PBEsol+DMFT run on monoclinic SrPd3P [C2/m], V_Pd⁰ (12-fold site), 30-atom cell finished: max. long-lived d moment (PM state) = 0.029 μB, largest instantaneous d-shell magnetic moment = 0.633 μB
HISS run on chalcopyrite CdGeAs2, Ru_Ge, 1 in 8 finished: calculated widest DOS gap near the Fermi level EF = 1.198 eV, calculated E_gap (HOMO-LUMO) = 1.198 eV [measured: undoped CdGeAs2 (I-42d): band gap = 0.53 eV (0 K)]